Simulation summary

formula  symmetry  functional  remark  energy of formation [eV/atom]
MoTa5V4  Cm  vdW-DF-cx  doubtful: it includes the strain energy of another functional's geometry  -0.01
B4Co3Rh5Zn4  P1  PBEsol  -  -0.33
Al3Ge3Ru4  Cmmm  r2SCAN-L  doubtful: it includes the strain energy of another functional's geometry  -0.35
Ag3Cu  R-3m  PBEsol  -  0.07
Ge4HfLa2Pt3  P-4m2  r²SCAN  -  -1.02
AlN6Sc4Y  P3m1  r²SCAN  -  -1.94
GaInLa2  P4/mmm  HSE06  doubtful: it includes the strain energy of another functional's geometry  -0.63
AuRu2Sc3  P4/mmm  MACE-MPA-0 (machine-learned potential)  -  -0.70
TiPtNiZn  I-4m2  LDA  doubtful: it includes the strain energy of another functional's geometry  -0.65
Co16Hf3Ru4Zr  P-43m  PBEsol  -  -0.18
Mo3Nb  Immm  MACE-MPA-0 (machine-learned potential)  -  -0.08
MgLu3Rh3ZnCu  Pm  PBEsol  -  -0.60